Simulation summary

[r2SCAN] Ir-Cu-Zn compound Ir5CuZn6 (Cmmm, no. 65): imaginary part of the interband dielectric function at 3 eV = 12, imaginary part of the interband dielectric function at 5 eV = 5.5
[r2SCAN+rVV10] HgBi2 (I4/mmm): imaginary part of the interband dielectric function at 0.5 eV = 37, imaginary part of the interband dielectric function at 0.75 eV = 24, imaginary part of the interband dielectric function at 1 eV = 7.5, imaginary part of the interband dielectric function at 1.25 eV = 13, imaginary part of the interband dielectric function at 1.5 eV = 18, imaginary part of the interband dielectric function at 2 eV = 20
[r2SCAN] Ba-Ir-Sn compound BaIr2Sn2 (I4/mmm, no. 139): imaginary part of the interband dielectric function at 0.5 eV = 15, imaginary part of the interband dielectric function at 0.75 eV = 23, imaginary part of the interband dielectric function at 1 eV = 22, imaginary part of the interband dielectric function at 1.25 eV = 20, imaginary part of the interband dielectric function at 1.5 eV = 24, imaginary part of the interband dielectric function at 2 eV = 14
[r2SCAN] Sr3Ga2GeSi (Imm2): imaginary part of the interband dielectric function at 0.5 eV = 3.4, imaginary part of the interband dielectric function at 0.75 eV = 3.9, imaginary part of the interband dielectric function at 1 eV = 10, imaginary part of the interband dielectric function at 1.25 eV = 10, imaginary part of the interband dielectric function at 1.5 eV = 9.8, imaginary part of the interband dielectric function at 2 eV = 13
[r2SCAN] RuTaO4 (I41md): imaginary part of the interband dielectric function at 3 eV = 5.6, imaginary part of the interband dielectric function at 5 eV = 3.5
[r2SCAN] Ca-Mg-Au-Ga compound CaMgAu2Ga2 (P-3m1, no. 164): imaginary part of the interband dielectric function at 3 eV = 13, imaginary part of the interband dielectric function at 5 eV = 5.3
[r2SCAN] Mg-Sn compound Mg4Sn5 (I4/mmm, no. 139): imaginary part of the interband dielectric function at 0.5 eV = 226, imaginary part of the interband dielectric function at 0.75 eV = 117, imaginary part of the interband dielectric function at 1 eV = 74, imaginary part of the interband dielectric function at 1.25 eV = 45, imaginary part of the interband dielectric function at 1.5 eV = 33, imaginary part of the interband dielectric function at 2 eV = 17
[r2SCAN] Li-Sr-Ga compound LiSrGa (I4/mmm, no. 139): imaginary part of the interband dielectric function at 3 eV = 6.0, imaginary part of the interband dielectric function at 5 eV = 3.6
[r2SCAN] Nb-Co-Pd compound NbCoPd (Cmcm, no. 63): imaginary part of the interband dielectric function at 3 eV = 29, imaginary part of the interband dielectric function at 5 eV = 10
[r2SCAN] copper gallium silicide Cu8Ga2Si (C2/m, no. 12): imaginary part of the interband dielectric function at 3 eV = 10, imaginary part of the interband dielectric function at 5 eV = 7.5
[r2SCAN] Ti6CuP2 (P-62m): imaginary part of the interband dielectric function at 0.5 eV = 38, imaginary part of the interband dielectric function at 0.75 eV = 31, imaginary part of the interband dielectric function at 1 eV = 36, imaginary part of the interband dielectric function at 1.25 eV = 35, imaginary part of the interband dielectric function at 1.5 eV = 29, imaginary part of the interband dielectric function at 2 eV = 23
[r2SCAN] Rh2CuSb (I4/mmm): imaginary part of the interband dielectric function at 0.5 eV = 12, imaginary part of the interband dielectric function at 0.75 eV = 12, imaginary part of the interband dielectric function at 1 eV = 17, imaginary part of the interband dielectric function at 1.25 eV = 19, imaginary part of the interband dielectric function at 1.5 eV = 18, imaginary part of the interband dielectric function at 2 eV = 17
[r2SCAN] lanthanum rhodium sulfide LaRhS (P-6m2, no. 187): imaginary part of the interband dielectric function at 0.5 eV = 5.2, imaginary part of the interband dielectric function at 0.75 eV = 5.3, imaginary part of the interband dielectric function at 1 eV = 4.5, imaginary part of the interband dielectric function at 1.25 eV = 7.3, imaginary part of the interband dielectric function at 1.5 eV = 20, imaginary part of the interband dielectric function at 2 eV = 13
[r2SCAN] lanthanum nickel antimonide La12Ni6Sb (Im-3, no. 204): imaginary part of the interband dielectric function at 3 eV = 13, imaginary part of the interband dielectric function at 5 eV = 5.8
[r2SCAN] Y-Ir-Cu compound YIrCu (Imma, no. 74): imaginary part of the interband dielectric function at 3 eV = 14, imaginary part of the interband dielectric function at 5 eV = 7.3
[r2SCAN] CrSiSe2F (P4/mmm, no. 123): imaginary part of the interband dielectric function at 3 eV = 4.3, imaginary part of the interband dielectric function at 5 eV = 7.3